Calculated properties

GaS monolayer, free-standing, with one top-side S point vacancy and one Re atom / r2SCAN+rVV10 (remark: this method missed its lab check) / adsorption energy at the most stable site, relative to the isolated atom (positive = bound): 6.51 eV / energy relative to bulk Re at its deepest site: 1.45 eV / lowest-energy-site energy with respect to an adatom on the pristine monolayer: -6.14 eV
molybdenum (Mo) (Im3̄m), substitutional-interstitial Ru-O pair (Ru on the Mo site), separated by 4.84 Å, 1 host atom adjacent to both, 6 Mo around O, 108-site supercell / RPBE on rescaled r2SCAN geometries (remark: not checked against measurements; the interaction reaches far, so further shells and periodic images may matter) / E_bind (> 0 attractive, < 0 repulsive): 0.215 eV
one Si atom on free-standing graphene with a 21.8° tilt boundary of pentagons and heptagons / r2SCAN+rVV10 (remark: barely checked against measurements; a lower site may be missing) / adsorption energy at the most favorable site (isolated-atom reference, positive if exothermic): 1.59 eV / relative stability vs an adatom on the pristine sheet at the deepest site (negative = more stable): -1.02 eV
one N atom on free-standing monolayer h-BN with a four-atom hole (one N and its three neighbours) whose 6 rim atoms are replaced by O / RPBE-D3(0) on r2SCAN+rVV10 geometries (remark: barely checked against measurements; a lower state that displaces an atom of the sheet isn't counted) / adsorption energy at the most favorable site (isolated-atom reference, positive if exothermic): 0.08 eV / adsorption energy referenced to ½ N₂, at the deepest site: 4.95 eV / relative stability vs an adatom on the pristine sheet at the deepest site (negative = more stable): 0.33 eV